compound	case	functional	remark	isotropic ¹¹B hyperfine coupling a [MHz]	axial ¹¹B hyperfine coupling b (A∥ = a + 2b) [MHz]
cubic BN	substitutional Ni on the B site, charge -1, spin 1, about Cs symmetry, nucleus: B with 4 N at 1.50 to 1.59 Å, 2.54 Å from the atom with the most spin, mean of 2 alike	hybrid DFT (HSE06)	in a test radical the isotropic part was over 25% off the all-electron value	3.03	1.26